Simulation summary

Task: estimate the the study of a defect (r2SCAN, against HSE06's band edges, with one trapped carrier's self-interaction removed) result for Cd on Al's site in Al17O21N3 (space group P1).
Answer: defect's formation energy in mid-gap, under the growth that favours it 2.53 eV

Task: estimate the the study of a defect (r2SCAN, against HSE06's band edges, with one trapped carrier's self-interaction removed) result for interstitial Na (Na_i) in Nb8Cu2O21 (space group C2/m).
Answer: defect's formation energy in mid-gap, under the growth that favours it 1.84 eV and interstitial's formation energy in mid-gap, from its element -1.22 eV